Calculated properties

Si_Ni substitutional defect at the (011) twin boundary in MnP-type NiSi, 0.66 nm² per antisite atom by GGA-PBEsol (remark: not checked against measurements) -> segregation energy from a substitutional site in bulk NiSi (negative if bound) (most stable site) -0.39 eV